ωB97X-D3(BJ) gives the gas-phase GeH$_2$(CH$_3$)$_2$ + Al(CH$_3$)$_3$ ligand-exchange product complex before dissociation into GeH(CH$_3$)$_3$ and AlH(CH$_3$)$_2$ (singlet state) a Ge–H distance (bond broken in the reaction) of 3.09 Å, a Mayer bond order of the Ge–H bond broken in the reaction of 0.02, an Al–C distance (bond broken in the reaction) of 3.70 Å, a Mayer bond order of the Al–C bond broken in the reaction of 0.00, a Ge-C bond distance (bond that forms during the reaction) of 1.94 Å and a Ge-C MBO (bond formed on reaction) of 1.08.

ωB97X-D3(BJ) predicts that the gas-phase formation of GeH$_3$Cl and AlH(CH$_3$)$_2$ from GeH$_4$ and Al(CH$_3$)$_2$Cl via ligand exchange has a first reactant's reacting Ge–H bond length of 1.53 Å, a Mayer bond index for the Ge-H bond that reacts in the first reactant of 0.96, a Ge Hirshfeld charge (first reactant) of 0.24 e, an Al–Cl bond length (reacting bond, second reactant) of 2.11 Å, a Mayer bond index for the Al-Cl bond that reacts in the second reactant of 1.14 and a Hirshfeld charge on Al in the second reactant of 0.58 e.